According to transition-state theory on r²SCAN+rVV10 with PBEsol's prefactor, a single Fe adatom on W(211) (remark: this method missed its lab check on barriers; the slab's magnetism may be an artefact) has a rate constant k_hop(25 °C) per path, easiest direction of 540 s⁻¹, a rate constant k_hop(100 °C) per path, easiest direction of 49000 s⁻¹, a rate constant k_hop(250 °C) per path, easiest direction of 8.4e+06 s⁻¹ and a rate constant k_hop(400 °C) per path, easiest direction of 1.5e+08 s⁻¹.
At the binary-encounter-Bethe (BEB) theory on G0W0 levels//ωB97X-D3(BJ) level, gaseous ZnI (name: zinc monoiodide) (remark: not checked against measurements) shows a Maxwellian-averaged ionization rate coefficient at an electron temperature of 2 eV of 6.9e-16 m³/s, a Maxwellian-averaged ionization rate coefficient at an electron temperature of 3 eV of 4.4e-15 m³/s, a Maxwellian-averaged ionization rate coefficient at an electron temperature of 5 eV of 2.2e-14 m³/s and a Maxwellian-averaged ionization rate coefficient at an electron temperature of 10 eV of 8.8e-14 m³/s.